Crystal, Symmetry, Functional, Real permittivity ε′ at 633 nm, Imaginary permittivity ε″ at 633 nm
Sc3Cu3Ga8, Immm, DFT-r2SCAN, 3.8, 30